Computed values

ωB97M-V/SMD//B3LYP-D4 gives the aqueous cleavage of the Ge-Ge bond of GeH2(GeH3)-GeH3 (a cluster model of germanium) by HO2⁻ (keeping its O-O bond) (explicit solvation by 3 further H2O, 1 mol dm⁻³ etchant, associative mechanism as an alternative to the lowest route found) (remark: this method missed its lab check; rough, as a constrained structure stands in for a saddle; ωB97M-V's barriers for Ge and SiGe are far above those from measured etch rates) an activation free energy at 25 °C (largest rise from the reactants or any earlier minimum) of 105.6 kJ mol⁻¹.
PBE0-D3(BJ)/SMD//B3LYP-D4 predicts that the aqueous oxidation of the Si-Si bond of Si(OH)3-SiH2OH (a cluster model of silicon) by HO2⁻ (3 further explicit waters, etchant at 1 mol/L, multistep oxidation) (remark: this method missed its lab check; rough, as its top isn't a saddle) has an activation free energy at 25 °C (largest rise from the reactants or any earlier minimum) of 32.4 kJ mol⁻¹ and a log10 of the reaction rate per bond in 1/s from the Eyring equation at 25 °C with 1 M etchant of 7.1.
LC-ωPBE-D3(BJ)/SMD//B3LYP-D4 gives Si–O bond hydrolysis of the low-k SiCOH model cluster Si(CH3)3-OSiH3 in liquid water (model with 3 extra explicit waters, reacting directly in pure water without forming an adduct) (remark: this method missed its lab check) an activation free energy at 25 °C (largest rise from the reactants or any earlier minimum) of 151.3 kJ mol⁻¹ and a log10 of the per-bond transition state theory rate in s⁻¹ at 25 °C in pure H2O of -13.7.
r²SCAN-D4/SMD//B3LYP-D4 predicts that the aqueous cleavage of the Si-O bond of Si(CH2Cl)(OH)2-OSiH3 (a cluster model of a low-k film or a silane's monolayer) by acid hydrolysis with H3O⁺ (3 further explicit waters, etchant at 1 mol/L, associative path) (remark: this method missed its lab check; probably too high, as the hydronium must stay beside the bond) has an activation free energy at 25 °C (largest rise from the reactants or any earlier minimum) of 88.7 kJ mol⁻¹ and a log10 of the reaction rate per bond in 1/s from the Eyring equation at 25 °C with 1 M etchant of -2.8.
PBE0-D3(BJ)/SMD//B3LYP-D4 predicts that the aqueous Ge(SiH3)3-SiH3 + F⁻ reaction (Ge–Si cleavage, SiGe cluster model) (1 M etchant, +3 explicit H2O, direct reaction, no adduct formed) (remark: this method missed its lab check; ωB97M-V's barriers for Ge and SiGe are far above those from measured etch rates) has an activation free energy at 25 °C (largest rise from the reactants or any earlier minimum) of 190.3 kJ mol⁻¹ and a log10 of the reaction rate per bond in 1/s from the Eyring equation at 25 °C with 1 M etchant of -20.5.
ωB97M-V/C-PCM//B3LYP-D4 gives H3O⁺-mediated hydrolytic rupture of the Hf–N bond of the oxidized hafnium nitride surface model Hf(OH)3-NHHf(OH)3 in aqueous acid (1 M etchant, +3 explicit H2O, hydrolytic cleavage) (remark: this method missed its lab check; rough, as its top isn't a saddle; the metal has fewer neighbors than in many solids, so may react far more easily than its film; the metal may hold too few waters; ωB97M-V's barriers on metals are below measured ones; forms with a further bridge, which can be much lower, were left out) an activation free energy at 25 °C (largest rise from the reactants or any earlier minimum) of 64.6 kJ mol⁻¹ and a log10 of the reaction rate per bond in 1/s from the Eyring equation at 25 °C with 1 M etchant of 1.5.
DLPNO-CCSD(T)/CBS//B3LYP-D4 plus ωB97M-V/SMD solvation gives the aqueous-phase H2O2 oxidation of the SiH(OH)2-SiH3 cluster model of Si at its Si-Si bond (3 additional explicit waters, etchant concentration 1 mol L⁻¹, via a stepwise oxidation mechanism, not the lowest route located) (remark: this method missed its lab check) an activation free energy at 25 °C (largest rise from the reactants or any earlier minimum) of 95.5 kJ mol⁻¹.
ωB97M-V/C-PCM//B3LYP-D4 predicts that the aqueous cleavage of the Si-N bond of Si(OH)3-NH2 (a cluster model of silicon nitride) by water (6 further explicit waters, in pure water, associative path) (remark: this method missed its lab check; ωB97M-V's Si-N barriers are far below those from measured etch rates) has an activation free energy at 25 °C (largest rise from the reactants or any earlier minimum) of 52.2 kJ mol⁻¹ and a log10 of the per-bond transition state theory rate in s⁻¹ at 25 °C in pure H2O of 3.7.
PBE0-D3(BJ)/SMD//B3LYP-D4 predicts that the SiH2(OSiH3)–OSiH3 + HF/H3O⁺ reaction in water (Si–O cleavage, cluster model of hydrogen silsesquioxane) (explicit solvation by 3 extra waters, 1 molar etchant in preassociated form, associative channel) (remark: this method missed its lab check) has an activation free energy at 25 °C (largest rise from the reactants or any earlier minimum) of 65.1 kJ mol⁻¹ and a log10 of the Eyring rate constant per bond (s⁻¹) at 25 °C and 1 M preassociated etchant of 1.4.
r²SCAN-D4/SMD//B3LYP-D4 gives hydrolysis of the B-O bond in B(OH)2-OSi(OH)3 (a borosilicate glass cluster model) by water in aqueous solution (3 additional explicit water molecules, pure water, associative mechanism) (remark: this method missed its lab check) an activation free energy at 25 °C (largest rise from the reactants or any earlier minimum) of 41.6 kJ mol⁻¹ and a log10 of the per-bond transition state theory rate in s⁻¹ at 25 °C in pure H2O of 5.5.
r²SCAN-D4/SMD//B3LYP-D4 predicts that the oxidation of the Ge–Ge bond in the germanium cluster model GeF3–GeH3 by peracetic acid in aqueous solution (3 additional explicit waters, etchant concentration 1 mol L⁻¹, via a stepwise oxidation mechanism, not the lowest route located) (remark: this method missed its lab check; ωB97M-V's barriers for Ge and SiGe are far above those from measured etch rates) has an activation free energy at 25 °C (largest rise from the reactants or any earlier minimum) of 37.9 kJ mol⁻¹.
r²SCAN-D4/SMD//B3LYP-D4 predicts that the aqueous cleavage of the Si-F bond of Si(OSiH3)3-F (a cluster model of fluorinated SiO2) by HO2⁻ (keeping its O-O bond) (3 additional explicit water molecules, 1 M etchant, associative mechanism) (remark: this method missed its lab check) has an activation free energy at 25 °C (largest rise from the reactants or any earlier minimum) of 30.8 kJ mol⁻¹ and a log10 of the reaction rate per bond in 1/s from the Eyring equation at 25 °C with 1 M etchant of 7.4.
LC-ωPBE-D3(BJ)/SMD//B3LYP-D4 gives the aqueous cleavage of the In-O bond of In(OH)2(H2O)-OGa(OH)2(H2O) (a cluster model of an oxide of In, Ga, Zn or Sn, such as IGZO or ITO) by HF with H3O⁺ (1 M pre-complexed etchant, +3 explicit H2O, new metal-ligand bond forms first) (remark: this method missed its lab check; the metal has fewer neighbors than in many solids, so may react far more easily than its film; the metal may hold too few waters; ωB97M-V's barriers on metals are below measured ones; forms with a further bridge, which can be much lower, were left out) an activation free energy at 25 °C (largest rise from the reactants or any earlier minimum) of 52.4 kJ mol⁻¹ and a log10 of the Eyring rate constant per bond (s⁻¹) at 25 °C and 1 M preassociated etchant of 3.6.
PBE0-D3(BJ)/SMD//B3LYP-D4 predicts that NH2O⁻ attack on a Si(OSiH3)F2-OSiH3 cluster representing SiO2 with Si–O bond rupture in aqueous medium (3 additional explicit water molecules, 1 M etchant, associative mechanism) (remark: this method missed its lab check) has an activation free energy at 25 °C (largest rise from the reactants or any earlier minimum) of 66.3 kJ mol⁻¹ and a log10 of the reaction rate per bond in 1/s from the Eyring equation at 25 °C with 1 M etchant of 1.2.
DLPNO-CCSD(T)/CBS//B3LYP-D4 plus ωB97M-V/SMD solvation gives the aqueous cleavage of the Ga-P bond of Ga(OH)2(H2O)-PH2 (a cluster model of GaP) by OH⁻ (1 further explicit water, etchant at 1 mol/L, an alternative to the lowest path found, hydrolysis) (remark: this method missed its lab check; the metal has fewer neighbors than in many solids, so may react far more easily than its film; the metal may hold too few waters; with so few waters the separated reactants lie too high, so the etchant seems too reactive; ωB97M-V's barriers on metals are below measured ones) an activation free energy at 25 °C (largest rise from the reactants or any earlier minimum) of 115.6 kJ mol⁻¹.
PBE0-D3(BJ)/SMD//B3LYP-D4 gives the aqueous cleavage of the Si-N bond of Si(NH2)2F-NHSiH3 (a cluster model of silicon nitride) by HF with acetic acid (3 further explicit waters, etchant at 1 mol/L, its parts already together, associative path) (remark: this method missed its lab check; probably overstates the barrier, as another protonated group would leave first; ωB97M-V's Si-N barriers are far below those from measured etch rates) a maximum Gibbs energy rise from the reactants or any on- or off-path minimum to a later transition state at 25 °C of 45.8 kJ mol⁻¹ and a log10 of the Eyring rate constant per bond (s⁻¹) at 25 °C and 1 M preassociated etchant of 4.8.
PBE0-D3(BJ)/SMD//B3LYP-D4 gives the aqueous oxidation of the Si-Ge bond of SiH2(GeH3)-GeH3 (a cluster model of SiGe) by H2O2 with NH3 (3 further explicit waters, etchant at 1 mol/L, its parts already together, an alternative to the lowest path found, one-step oxidation) (remark: this method missed its lab check; ωB97M-V's barriers for Ge and SiGe are far above those from measured etch rates) an activation free energy at 25 °C (largest rise from the reactants or any earlier minimum) of 89.5 kJ mol⁻¹.
PBE0-D3(BJ)/SMD//B3LYP-D4 predicts that the aqueous SiH(GeH3)(SiH3)-GeH3 + F⁻ reaction (Si–Ge cleavage, SiGe cluster model) (explicit solvation by 3 further H2O, 1 mol dm⁻³ etchant, associative mechanism as an alternative to the lowest route found) (remark: this method missed its lab check; rough, as a constrained structure stands in for a saddle; ωB97M-V's barriers for Ge and SiGe are far above those from measured etch rates) has an activation free energy at 25 °C (largest rise from the reactants or any earlier minimum) of 106.8 kJ mol⁻¹.
ωB97M-V/C-PCM//B3LYP-D4 gives H3O⁺-assisted hydrolysis of Si(CH3)3–OSiH3 (a cluster mimicking low-k organosilica) at the Si–O bond in water (1 M etchant, +3 explicit H2O, direct reaction, no adduct formed) (remark: this method missed its lab check; probably too high, as the hydronium must stay beside the bond) an activation free energy at 25 °C (largest rise from the reactants or any earlier minimum) of 98.4 kJ mol⁻¹ and a log10 of the reaction rate per bond in 1/s from the Eyring equation at 25 °C with 1 M etchant of -4.4.
ωB97M-V/SMD//B3LYP-D4 gives the aqueous cleavage of the Si-C bond of Si(OH)3-CH2SiH3 (a cluster model of SiC or SiCO) by water (2 further explicit waters, in pure water, a second alternative to the lowest path found, dissociative path) (remark: this method missed its lab check) an activation free energy at 25 °C (largest rise from the reactants or any earlier minimum) of 210.9 kJ mol⁻¹.
r²SCAN-D4/SMD//B3LYP-D4 gives the aqueous cleavage of the Ti-O bond of Ti(OH)3-OSi(OH)3 (a cluster model of a silicate of Ti) by HF2⁻ (3 further explicit waters, etchant at 1 mol/L, a path on which the metal first binds the new group) (remark: this method missed its lab check; the metal has fewer neighbors than in many solids, so may react far more easily than its film; the metal may hold too few waters; ωB97M-V's barriers on metals are below measured ones; forms with a further bridge, which can be much lower, were left out) an activation free energy at 25 °C (largest rise from the reactants or any earlier minimum) of 42.3 kJ mol⁻¹ and a log10 of the reaction rate per bond in 1/s from the Eyring equation at 25 °C with 1 M etchant of 5.4.
DLPNO-CCSD(T)/CBS//B3LYP-D4 plus ωB97M-V/SMD solvation gives the aqueous cleavage of the Si-Si bond of Si(SiH3)(PH2)(OH)-SiH3 (a cluster model of silicon with phosphorus) by HF2⁻ (explicit solvation by 3 further H2O, 1 mol dm⁻³ etchant, associative mechanism as an alternative to the lowest route found) (remark: this method missed its lab check) an activation free energy at 25 °C (largest rise from the reactants or any earlier minimum) of 81.4 kJ mol⁻¹.
LC-ωPBE-D3(BJ)/SMD//B3LYP-D4 gives HF2⁻ attack on a Si(OH)F2-OSiH3 cluster representing SiO2 with Si–O bond rupture in aqueous medium (2 additional explicit water molecules, 1 M etchant, associative mechanism) (remark: this method missed its lab check) an activation free energy at 25 °C (largest rise from the reactants or any earlier minimum) of 38.0 kJ mol⁻¹ and a log10 of the reaction rate per bond in 1/s from the Eyring equation at 25 °C with 1 M etchant of 6.1.
r²SCAN-D4/SMD//B3LYP-D4 predicts that the oxidation of the Ge–Si bond in the SiGe cluster model GeH2(SiH3)-SiH3 by ClO⁻ in water (3 extra explicit waters, c(etchant) = 1 mol/L, oxidation in one step) (remark: this method missed its lab check; ωB97M-V's barriers for Ge and SiGe are far above those from measured etch rates) has an activation free energy at 25 °C (largest rise from the reactants or any earlier minimum) of 31.3 kJ mol⁻¹ and a log10 of the reaction rate per bond in 1/s from the Eyring equation at 25 °C with 1 M etchant of 7.3.